Within r2SCAN, Pd4ZrCaP4 (C2/m) is found to have a mean distance between the zirconium site and the 8 closest atoms of 2.993 Å.